First-principles data

oxygen atom adsorbed on the Sc termination of ScSi(010), b > a > c, O at 1.7 atoms nm⁻², global-minimum site / rev-vdW-DF2 / maximum displacement of the host atoms 0.47 Å / lattice distortion energy of the host 1.15 eV
transition state of boron in-diffusion at the Ni–Si-terminated NiSi(010) surface, b < a < c convention, B at 1.7 atoms/nm², between its ground-state site within 2.15 Å and that between 2.15 and 4.3 Å deep / rev-vdW-DF2 (remark: the saddle leads to a state with a displaced host atom) / maximum displacement of the host atoms 1.05 Å / lattice distortion energy of the host 1.63 eV
atomic N on the Al-terminated NiAl(100) surface, the most weakly bound atom of an adsorbed layer of 4.5 N atoms/nm² (3 per cell), with the others left on the surface, most stable site / rev-vdW-DF2 / max. host atom displacement (combined effect of all N in the cell) 0.29 Å / elastic energy stored in the cell's host lattice by all its nitrogen atoms 0.36 eV
subsurface interstitial N under the Al/Rh-terminated RhAl(110) surface, 1.3 N atoms/nm², most stable site up to 2.15 Å deep / rev-vdW-DF2 / maximum displacement of the host atoms 0.56 Å / lattice distortion energy of the host 0.86 eV
subsurface interstitial H under the Ru(10-11) surface, the most weakly bound atom of an adsorbed layer of 15.1 H atoms/nm² (10 per cell), with the others left on the surface, most stable site up to 2.15 Å deep / rev-vdW-DF2 / max. host atom displacement (combined effect of all H in the cell) 0.12 Å / elastic energy stored in the cell's host lattice by all its hydrogen atoms 0.39 eV
transition state for hydrogen diffusion into stepped rhodium(211), 9.9 H nm⁻² adsorbed layer with 7 atoms per cell, most weakly bound atom, between its lowest-energy site at depth 0 to 2.15 Å and that at depth 2.15 to 4.3 Å, other atoms of the layer left on the surface / rev-vdW-DF2 / max. host atom displacement (combined effect of all H in the cell) 0.14 Å / elastic energy stored in the cell's host lattice by all its hydrogen atoms 0.40 eV